MS2 gives Li8SiGeO8 (Amm2) (remark: doubtful: it includes the strain energy of another functional's geometry) a mixing energy relative to Li<sub>4</sub>GeO<sub>4</sub> and Li<sub>4</sub>SiO<sub>4</sub> in the Cmcm structure of 1.537 meV per atom.